Within PET-MAD-S 1.6 (machine-learned potential), Li4RbCsF6 (#65) is found to have an enthalpy of formation of -3.05 eV per atom.
RuGe2Al6 (#189) was studied in TM, where its enthalpy of formation equals -0.19 eV per atom.